Simulation summary

| Compound | Symmetry | Case | Theory | Remark | Formation enthalpy [eV] |
|---|---|---|---|---|---|
| CrTiC2 | #166 | neutral Ti on the Cr site (Ti_Cr), relative to the pure elements, supercell of 28 atoms | PET-OMat-S (machine-learned potential) | - | -1.89 |
| AlBN2 | Cm | neutral Al vacancy (5-fold site), under -0.5% of biaxial strain in the (001) plane (on the ordered crystal's own axes), 32-atom cell, from the pure elements | RPBE | doubtful: it includes the strain energy of another functional's geometry | 5.07 |
| GaAl2Li3O6 | #12 | neutral vacancy on the O sublattice (V_O) (site 2 of 2), relative to the pure elements, supercell of 48 atoms | optB86b-vdW | doubtful: it includes the strain energy of another functional's geometry | 6.25 |
| MoWSe2Te2 | #187 | neutral W on the Mo site (W_Mo), relative to the pure elements, supercell of 24 atoms | optB88-vdW | doubtful: it includes the strain energy of another functional's geometry | 0.59 |
| IrMo | #166 | neutral H interstitial defect (H_i), in the iridium-rich limit, using a cell of 32 atoms | r2SCAN+SOC | doubtful: it includes the strain energy of another functional's geometry | 0.57 |
| A-type yttrium oxide | - | neutral vacancy on the O sublattice (V_O) (4-fold site), in the yttrium-rich limit, using a cell of 30 atoms | DFT-PBEsol | - | 0.51 |
| PtSrAs | #194 | neutral vacancy on the Sr sublattice (V_Sr), relative to the pure elements, supercell of 24 atoms | DFT-r2SCAN | - | 4.51 |
| IrAl2 | #123 | neutral Ir on the Al site (Ir_Al), in the iridium-rich limit, using a cell of 24 atoms | PW91 | doubtful: it includes the strain energy of another functional's geometry | -0.18 |
| Co3IrSi4 | #146 | neutral vacancy on the Si sublattice (V_Si) (next to 5 Co, 2 Ir and 6 Si), relative to the pure elements, supercell of 32 atoms | MACE-MPA-0 (machine-learned potential) | - | 1.58 |
| yttrium hafnate | #12 | neutral vacancy on the O sublattice (V_O) (4-fold site), relative to the pure elements, supercell of 33 atoms | DFT-r2SCAN | doubtful: it includes the strain energy of another functional's geometry | 6.91 |
| Mg3Sr3N4 | #10 | neutral vacancy on the Mg sublattice (V_Mg) (10-fold site), relative to the pure elements, supercell of 30 atoms | PET-OMat-S (machine-learned potential) | - | 3.26 |
| ordered In0.5Al0.5Sb | #156 | neutral vacancy on the Sb sublattice (V_Sb) (next to 1 Al and 3 In), relative to the pure elements, supercell of 36 atoms | DFT-PBEsol | doubtful | 1.84 |
| Be2CsBO3F2 | #155 | neutral vacancy on the Be sublattice (V_Be), relative to the pure elements, supercell of 36 atoms | DFT-PBE | - | 10.00 |
| MoW2Si6 | #12 | neutral vacancy on the Si sublattice (V_Si) (next to 5 Si and 5 W), relative to the pure elements, supercell of 27 atoms | r2SCAN+SOC | doubtful: it includes the strain energy of another functional's geometry | 2.82 |
| Al2GaInO6 | #146 | neutral In on the Ga site (In_Ga), relative to the pure elements, supercell of 40 atoms | PET-MAD-S 1.6 (machine-learned potential) | - | 0.97 |
| SnGe4Se2Te3 | #8 | neutral Ge on the Se site (Ge_Se) (site 2 of 2), relative to the pure elements, supercell of 30 atoms | SevenNet-0 (machine-learned potential) | - | 1.11 |
| ZnGeN2 | R3m | neutral N vacancy (next to 1 Ge and 3 Zn), 28-atom cell, from the pure elements | SevenNet-0 (machine-learned potential) | - | 0.79 |
| AuRb3O2 | #167 | neutral Rb on the Au site (Rb_Au), relative to the pure elements, supercell of 24 atoms | DFT-PBE | - | 1.37 |
| TiNaSi2O6 | #15 | neutral vacancy on the Ti sublattice (V_Ti), relative to the pure elements, supercell of 40 atoms | DFT-PBE | - | 3.04 |
| SnSi5Ge6 | #6 | neutral O interstitial defect (O_i), relative to the pure elements, supercell of 24 atoms | DFT (LDA) | doubtful: it includes the strain energy of another functional's geometry | -2.83 |
| Ga3InAs2Sb2 | #38 | neutral Sb on the As site (Sb_As), relative to the pure elements, supercell of 32 atoms | SevenNet-l3i5 (machine-learned potential) | - | 0.36 |
| ordered GaP0.75As0.25 | #115 | neutral P self-interstitial (P_i), relative to the pure elements, supercell of 32 atoms | PW91 | doubtful: it includes the strain energy of another functional's geometry | 3.51 |
| cubic perovskite potassium tantalate | - | neutral vacancy on the K sublattice (V_K), relative to the pure elements, supercell of 35 atoms | DFT-r2SCAN | - | 4.95 |
| AlGa2P3 | #156 | neutral vacancy on the Al sublattice (V_Al) (site 1 of 2), relative to the pure elements, supercell of 36 atoms | PET-OMat-S (machine-learned potential) | - | 4.78 |
| ε-Fe2N-type ditungsten carbide | - | neutral vacancy on the C sublattice (V_C) (site 1 of 2), in the carbon-rich limit, using a cell of 27 atoms | PET-MAD-S 1.6 (machine-learned potential) | - | 0.95 |
| Hf3S5Se | #156 | neutral vacancy on the S sublattice (V_S) (site 2 of 5), relative to the pure elements, supercell of 36 atoms | PBE+D3(BJ) | doubtful | 4.30 |
| TiSiC2 | #156 | neutral vacancy on the C sublattice (V_C) (next to 1 Si and 3 Ti), relative to the pure elements, supercell of 36 atoms | DFT (LDA) | doubtful: it includes the strain energy of another functional's geometry | 1.13 |
| SnGe6C | P3m1 | neutral Ge vacancy (site 6 of 6), 32-atom cell, from the pure elements | MACE-MPA-0 (machine-learned potential) | - | 1.42 |
| Zr2CN | R-3m | neutral O interstitial, 28-atom cell, from the pure elements | MACE-MPA-0 (machine-learned potential) | - | 0.09 |
| WB | C2/c | neutral B vacancy, 32-atom cell, W-rich | DFT-r2SCAN | - | -0.32 |
| ordered MoS1.5Se0.5 | #164 | neutral vacancy on the S sublattice (V_S) (site 1 of 3), relative to the pure elements, supercell of 36 atoms | PBE+D3(BJ) | - | 3.33 |
| sodium carbonate | #2 | neutral vacancy on the O sublattice (V_O) (site 1 of 2), relative to the pure elements, supercell of 36 atoms | WC | doubtful: it includes the strain energy of another functional's geometry | 4.68 |